Computed values

Formula; Space group; Case; Functional; WF [eV]; measured
AuAg3; C2/m, #12; (001)-oriented surface, 9.8 Å film; LDA; 5.02; -
alpha-Tl; -; (11-20)-oriented surface, 10.3 Å film; WC; 3.71; Tl (P63/mmc): work function = 3.7 eV (average of many determinations)
CoSi; -; (001)-oriented film, about 9 Å thick, with Pd for the outermost Co; LDA; 4.88; -
NbSi2C3; P3m1, #156; (11-20)-oriented surface, 9.4 Å film; r2SCAN; 4.15; -
WMo2; Fmmm, #69; (001)-oriented surface, 6.7 Å film; rev-vdW-DF2; 4.83; -
Co2PtSi6; P-3m1, #164; (10-10)-oriented surface, 13.2 Å film; PW91; 4.84; -
β-Sn; I41/amd, #141; (110)-oriented surface, 8.4 Å film; WC; 4.43; Sn (β (white tin), I41/amd): work function = 4.3 eV (photoelectric)
Ru2P; Pnma, #62; (010)-oriented surface, 5.8 Å film; PBEsol; 4.97; -